Q: What does r²SCAN give for an O atom (bonded to 1 In and 3 Zn at 1.94 to 2.16 Å) in amorphous In-Zn oxide (In:Zn = 1:2) (defect-free, quenched sample 3) (remark: such values missed their lab check; a learned potential made the glass)?
A: The C_Q (e²qQ/h) of ¹⁷O is -1.14 MHz and the asymmetry parameter η of the electric field gradient tensor is 0.63.

Q: What does HSE06 on r2SCAN geometries give for an O atom (bonded to 1 In and 3 Zn; 2.98 Å from the defect) at an O vacancy holding one H (charge +1; as H on metal; the missing O was bonded to 1 In and 2 Zn; nearest metals Zn at 1.9 Å, In at 1.9 Å, Zn at 2.4 Å, In at 3.4 Å and In at 3.5 Å) in amorphous In-Zn oxide (In:Zn = 2:1) (remark: such values missed their lab check; a learned potential made the glass)?
A: The C_Q (e²qQ/h) of ¹⁷O is -3.22 MHz.

Task: estimate the r²SCAN result for an O atom (bonded to 2 In and 2 Zn; 2.52 Å from the defect) at an O vacancy with one H 2.2 Å away (charge -1; as H on metal; the missing O was bonded to 2 In and 1 Zn; the metals nearest to the vacant site are In at 1.6 Å, Zn at 1.7 Å, In at 2.4 Å, Ga at 3.3 Å and In at 3.5 Å) in amorphous InGaZnO_x (In/Ga/Zn molar ratio 3/1/1) (remark: such values missed their lab check; a learned potential made the glass; it may ionize in a larger cell; metals trap two of the electrons, and in HSE06 such forms are almost never as stable as charge +1).
Answer: C_Q (e²qQ/h) of ¹⁷O -1.75 MHz and asymmetry parameter η of the electric field gradient tensor 0.53

Task: estimate the HSE06 on r2SCAN geometries result for an O atom (bonded to 2 Ga; 3.01 Å from the defect) at interstitial H (charge -1; as H on metal; nearest metals Ga at 1.6 Å, Ga at 2.7 Å, Zn at 3.0 Å, Zn at 3.0 Å and Ga at 3.1 Å) in amorphous Ga-Zn oxide (Ga:Zn = 2:1) (remark: such values missed their lab check; a learned potential made the glass; usually not the lowest form at this charge).
Answer: C_Q (e²qQ/h) of ¹⁷O 5.42 MHz

Q: What does r²SCAN give for an O atom (bonded to 1 Ga and 2 Zn; 3.75 Å from the defect) at an O vacancy (charge +2; the missing O was bonded to 1 In and 1 Ga; nearest metals In at 2.3 Å, Zn at 2.9 Å, Ga at 3.1 Å, In at 3.2 Å and In at 3.3 Å) in a-InGaZnO4 obtained at a quenching rate of 3 K ps⁻¹ (remark: such values missed their lab check; a learned potential made the glass; includes a lasting rearrangement of the glass)?
A: The C_Q (e²qQ/h) of ¹⁷O is 5.71 MHz and the asymmetry parameter η of the electric field gradient tensor is 0.27.

Task: estimate the LAK on r2SCAN geometries result for an O atom (bonded to 2 Ga and 1 Zn; 3.21 Å from the defect) at an O vacancy with one H 3.9 Å away (charge -1; as H on metal; the missing O was bonded to 3 Ga; the metals nearest to the vacant site are Ga at 1.3 Å, Ga at 1.5 Å, Zn at 1.8 Å, Zn at 3.2 Å and Zn at 3.3 Å) in amorphous gallium-zinc oxide (1:1 Ga:Zn) (remark: such values missed their lab check; a learned potential made the glass; metals trap two of the electrons).
Answer: C_Q (e²qQ/h) of ¹⁷O 5.44 MHz

Q: What does r²SCAN give for an O atom (bonded to 2 In and 2 Zn; 2.75 Å from the defect) at an O vacancy holding one H (charge +1; as H on metal; the missing O was bonded to 2 In, 1 Ga and 1 Zn; nearest metals Ga at 1.7 Å, In at 2.2 Å, In at 2.5 Å, Zn at 2.5 Å and Ga at 3.2 Å) in amorphous InGaZnO_x (In/Ga/Zn molar ratio 2/1/3) (remark: such values missed their lab check; a learned potential made the glass)?
A: The C_Q (e²qQ/h) of ¹⁷O is 2.44 MHz and the asymmetry parameter η of the electric field gradient tensor is 0.36.

Task: estimate the HSE06 on r2SCAN geometries result for an O atom (bonded to 1 In and 2 Ga at 1.83 to 2.07 Å) in amorphous indium-gallium oxide (1:5 In:Ga) (non-defective cell, melt-quench realization 5) (remark: such values missed their lab check; a learned potential made the glass).
Answer: C_Q (e²qQ/h) of ¹⁷O 5.65 MHz

Task: estimate the HSE06 on r2SCAN geometries result for an O atom (bonded to 3 In; 2.35 Å from the defect) at interstitial H (charge +1; as a hydroxyl; nearest metals Zn at 2.3 Å, In at 2.4 Å, In at 2.4 Å, In at 2.6 Å and In at 3.7 Å) in amorphous In-Zn oxide (In:Zn = 5:1) (remark: such values missed their lab check; a learned potential made the glass).
Answer: C_Q (e²qQ/h) of ¹⁷O 4.72 MHz

Q: What does HSE06 on r2SCAN geometries give for an O atom (bonded to 1 Ga and 2 Zn; to 1 Ga and 3 Zn without the defect; 3.34 Å from the defect) at an O vacancy (charge +2; the missing O was bonded to 1 In and 2 Ga; nearest metals Ga at 2.4 Å, In at 2.5 Å, Ga at 3.4 Å, In at 3.4 Å and Ga at 3.4 Å) in amorphous InGaZnO_x (In/Ga/Zn molar ratio 2/3/1) (remark: such values missed their lab check; a learned potential made the glass; includes a lasting rearrangement of the glass)?
A: The C_Q (e²qQ/h) of ¹⁷O is 5.28 MHz.

Task: estimate the LAK on r2SCAN geometries result for an O atom (bonded to 3 In; 1.49 Å from the defect) at interstitial H (charge +1; as a hydroxyl; nearest metals In at 2.4 Å, In at 2.4 Å, In at 2.8 Å, In at 2.9 Å and In at 2.9 Å) in amorphous In-Ga oxide (In:Ga = 3:1) (remark: such values missed their lab check; a learned potential made the glass).
Answer: C_Q (e²qQ/h) of ¹⁷O 3.99 MHz

Q: What does r²SCAN give for an O atom (bonded to 2 Ga and 1 Zn at 1.87 to 1.96 Å) in amorphous Ga-Zn oxide (Ga:Zn = 5:1) (defect-free, quenched sample 8) (remark: such values missed their lab check; a learned potential made the glass)?
A: The C_Q (e²qQ/h) of ¹⁷O is 5.92 MHz and the asymmetry parameter η of the electric field gradient tensor is 0.52.

Q: What does HSE06 on r2SCAN geometries give for an O atom (bonded to 4 In; to 3 In without the defect; 3.46 Å from the defect) at interstitial H (charge +1; as a hydroxyl; nearest metals Zn at 2.5 Å, Zn at 2.6 Å, Zn at 2.6 Å, In at 2.6 Å and In at 2.8 Å) in amorphous indium-zinc oxide (1:1 In:Zn) (remark: such values missed their lab check; a learned potential made the glass)?
A: The C_Q (e²qQ/h) of ¹⁷O is -2.52 MHz.

Task: estimate the r²SCAN result for an O atom (neighbours Ga at 1.87 Å (which has 4 O), Ga at 1.88 Å (4 O), Zn at 2.06 Å (4 O), In at 2.35 Å (6 O); 3.94 Å from the defect) at an O vacancy holding one H (charge +1; as H on metal; the missing O was bonded to 1 In and 2 Ga; nearest metals Ga at 1.7 Å, Ga at 2.2 Å, In at 2.3 Å, In at 3.0 Å and Zn at 3.4 Å) in amorphous In-Ga-Zn oxide (In:Ga:Zn = 2:1:1) (remark: such values missed their lab check; a learned potential made the glass).
Answer: C_Q (e²qQ/h) of ¹⁷O -2.65 MHz and asymmetry parameter η of the electric field gradient tensor 0.52

Task: estimate the LAK on r2SCAN geometries result for an O atom (bonded to 3 Ga; 2.57 Å from the defect) at interstitial H (charge -1; as a hydroxyl; nearest metals Ga at 2.5 Å, Ga at 2.6 Å, In at 2.6 Å, Ga at 2.8 Å and In at 2.8 Å) in amorphous indium-gallium oxide (1:2 In:Ga) (remark: such values missed their lab check; a learned potential made the glass; metals trap two of the electrons, and in HSE06 such forms are almost never as stable as charge +1; includes a lasting rearrangement of the glass).
Answer: C_Q (e²qQ/h) of ¹⁷O 3.89 MHz

Task: estimate the r²SCAN result for an O atom (bonded to 2 In and 2 Ga at 1.82 to 2.53 Å) in amorphous In-Ga oxide (In:Ga = 2:1) (defect-free, quenched sample 6) (remark: such values missed their lab check; a learned potential made the glass).
Answer: C_Q (e²qQ/h) of ¹⁷O -3.09 MHz and asymmetry parameter η of the electric field gradient tensor 0.40

Task: estimate the LAK on r2SCAN geometries result for an O atom (bonded to 2 In and 2 Zn; 2.99 Å from the defect) at interstitial H (charge -1; as H on metal; nearest metals In at 1.8 Å, Zn at 2.7 Å, In at 2.8 Å, Zn at 2.9 Å and Zn at 2.9 Å) in amorphous In-Zn oxide (In:Zn = 1:5) (remark: such values missed their lab check; a learned potential made the glass; usually not the lowest form at this charge; includes a lasting rearrangement of the glass).
Answer: C_Q (e²qQ/h) of ¹⁷O 2.22 MHz

Q: What does r²SCAN give for an O atom (bonded to 2 In and 1 Ga at 1.86 to 2.12 Å) in amorphous InGaZnO_x (In/Ga/Zn molar ratio 3/2/1) (non-defective cell, melt-quench realization 3) (remark: such values missed their lab check; a learned potential made the glass)?
A: The C_Q (e²qQ/h) of ¹⁷O is 6.06 MHz and the asymmetry parameter η of the electric field gradient tensor is 0.36.

Task: estimate the r²SCAN result for an O atom (bonded to 1 In and 2 Ga at 1.85 to 2.17 Å) in amorphous InGaZnO_x (In/Ga/Zn molar ratio 1/3/2) (non-defective cell, melt-quench realization 6) (remark: such values missed their lab check; a learned potential made the glass).
Answer: C_Q (e²qQ/h) of ¹⁷O 4.89 MHz and asymmetry parameter η of the electric field gradient tensor 0.88

Task: estimate the HSE06 on r2SCAN geometries result for an O atom (bonded to 2 In and 1 Ga; 3.18 Å from the defect) at interstitial H (charge -1; as H on metal; nearest metals In at 1.7 Å, Ga at 2.7 Å, In at 2.8 Å, Ga at 2.8 Å and Ga at 3.4 Å) in amorphous indium-gallium oxide (1:1 In:Ga) (remark: such values missed their lab check; a learned potential made the glass; usually not the lowest form at this charge).
Answer: C_Q (e²qQ/h) of ¹⁷O 6.08 MHz

Q: What does LAK on r2SCAN geometries give for an O atom (bonded to 3 In and 1 Zn; 3.24 Å from the defect) at an O vacancy (charge +2; the missing O was bonded to 1 In and 3 Zn; nearest metals Zn at 2.2 Å, Zn at 2.4 Å, Zn at 2.4 Å, In at 2.6 Å and Zn at 3.1 Å) in amorphous indium-zinc oxide (1:3 In:Zn) (remark: such values missed their lab check; a learned potential made the glass)?
A: The C_Q (e²qQ/h) of ¹⁷O is -1.95 MHz.

Task: estimate the HSE06 on r2SCAN geometries result for an O atom (neighbours In at 2.16 Å (which has 5 O), In at 2.19 Å (5 O), In at 2.24 Å (5 O); 2.52 Å from the defect) at an O vacancy with one H 3.3 Å away (charge -1; as H on metal; the missing O was bonded to 3 In; the metals nearest to the vacant site are In at 1.4 Å, In at 1.9 Å, In at 2.3 Å, In at 3.1 Å and In at 3.8 Å) in amorphous In2O3 (a-In2O3) (remark: such values missed their lab check; a learned potential made the glass; metals trap two of the electrons, and in HSE06 such forms are almost never as stable as charge +1).
Answer: C_Q (e²qQ/h) of ¹⁷O 4.60 MHz and asymmetry parameter η of the electric field gradient tensor 0.62

Task: estimate the HSE06 on r2SCAN geometries result for an O atom (bonded to 2 Ga and 1 Zn at 1.78 to 2.22 Å) in amorphous InGaZnO_x (In/Ga/Zn molar ratio 1/4/1) (non-defective cell, melt-quench realization 5) (remark: such values missed their lab check; a learned potential made the glass).
Answer: C_Q (e²qQ/h) of ¹⁷O 5.29 MHz

Q: What does LAK on r2SCAN geometries give for an O atom (bonded to 2 In and 1 Zn; 3.31 Å from the defect) at interstitial H (charge +1; as a hydroxyl; nearest metals In at 2.5 Å, In at 2.5 Å, In at 2.7 Å, Zn at 3.0 Å and In at 3.3 Å) in amorphous InGaZnO_x (In/Ga/Zn molar ratio 2/1/2) (remark: such values missed their lab check; a learned potential made the glass; the sign means little, as η is near 1)?
A: The C_Q (e²qQ/h) of ¹⁷O is 4.52 MHz.